First-principles data

Crystal  Space group  System  Theory  Remark  Result
GeSiO4  Cc, #9  -  r²SCAN  -  average volume per atom 15 Å³ per atom
Mg4Rh8AlSi3  Pm-3m, #221  -  MS-B86bl  -  density of states N(E) averaged over approximately EF ± 0.4 eV 0.208 states/eV per atom
(001) Mg2Y surface  I4_1/amd, #141  6.9 Å thin film  r2SCAN+D3(BJ)-ATM+SOC  doubtful: it includes the strain energy of another functional's geometry  E_surf 0.9 J m-2
MgTeMoO6  P2_12_12, #18  nanosheet, layer count 1  rVV10  -  valence band maximum below the vacuum level 8.1 eV
Cd8Se5Te3  P3m1, #156  -  B1WC  -  calculated largest spacing between adjacent energy levels near the Fermi level 0.905 eV; calculated HOMO-LUMO gap 0.905 eV
(100) Tl2HSBr surface  P2_1/m, #11  18.0 Å thin film  HSEsol  -  calculated band gap 2.5 eV
MnS2 (manganese disulfide)  R-3m, #166  nanosheet, layer count 1  HSE06  -  maximum spin magnetic moment on a single atom 3.335 Bohr magnetons
(11-20) MgCdTe2 surface  R3m, #160  6.9 Å thin film  LDA  doubtful: it includes the strain energy of another functional's geometry  E_surf 0.4 J m-2
Ti2Ni3  Cmcm, #63  -  LDA  -  density of states N(E) averaged over approximately EF ± 0.2 eV 0.738 states/eV per atom
(11-20) KLaSSe surface  R3m, #160  6.5 Å thin film  r2SCAN+SOC  -  electron affinity (EA) 2.2 eV
Cd7Se2Te5  R3m, #160  zinc on the cadmium site (site 4 of 7), 1/21 substitution  r2SCAN+rVV10  doubtful: it includes the strain energy of another functional's geometry  substitutional energy 0.2 eV
CrRu2Sn  R-3m  Cd substituting for Sn, 1 in 8  r²SCAN  -  substitutional energy 2.1 eV
La4MoSeS2Te8  Cm, #8  -  r2SCAN+D3(BJ)  doubtful  density of states N(E) averaged over approximately EF ± 0.4 eV 0.379 states/eV per atom
BaMgAg2In  I-4m2  Sr substituting for Ba, 1 in 5  r²SCAN  -  density of states N(E) averaged over approximately EF ± 0.4 eV 0.539 states/eV per atom
Cu6Zn5Ge  P2/m, #10  neutral vacant copper site (next to 4 Cu, 1 Ge and 7 Zn), 24-atom supercell, referenced to the pure elements  LDA  doubtful: it includes the strain energy of another functional's geometry  ΔEf 0.7 eV
TaSiGe  P3_112, #151  -  PBEsol  -  compression modulus 181 GPa